formula & space group & case & theory & remark & result \\
\hline
ordered Hf$_{0.5}$Ti$_{0.5}$O$_2$(010) slab & No. 11 & 5.8 Å thick layer & HSE06 & - & calculated minimum direct band gap 5.869 eV \\
ordered Sn$_{0.2}$Si$_{0.3}$Ge$_{0.5}$ & No. 8 & Si$_\text{Sn}^{×}$ center (next to 4 Ge), 30-atom cell, chemical potentials of the pure elements & PBE+D3(BJ) & doubtful: it includes the strain energy of another functional's geometry & formation energy -0.16 eV \\
Cs$_{12}$Bi$_3$Sb & No. 221 & - & LAK & - & mean atomic volume 52.9 Å³ per atom \\
zinc-blende AlP & F-43m & (110) surface, 15.6 Å film & GGA-PBEsol & - & EA 4.54 eV \\